Calculated properties

[r2SCAN on HSE06 geometries] cubic C (Fd-3m), substitutional Ge next to the vacancy, charge -1, spin 1/2, about C2h symmetry, nucleus: C with 4 C at 1.54 to 1.56 Å, 2.46 Å from the atom with the most spin, mean of 4 alike (remark: in a test radical the isotropic part was over 25% off the all-electron value): carbon-13 contact hyperfine coupling = 9.78 MHz, dipolar ¹³C hyperfine coupling constant T (A∥ = a_iso + 2T) = 1.81 MHz